When a Cr atom (in ClCrO2; bonded to 2 O and Cl, and to O of the surface) of the adsorbed product of the step O-H* + CrO2Cl2 → O-CrO2Cl* + HCl on (101) face of alpha-cristobalite SiO2 carrying 4.9 hydroxyls per square nanometre as single silanols (coverage 0.61 per nm²) is calculated with r2SCAN+rVV10 (remark: the product may have lower forms), the shortest Cr-O bond distance is 1.56 Å, the longest Cr-O bond distance is 1.58 Å, the r(Cr-Cl) is 2.11 Å, the distance from adsorbate Cr to the bonded surface O atom is 1.71 Å and the height above the topmost non-hydrogen atom of the adsorbate-free surface is 1.2 Å.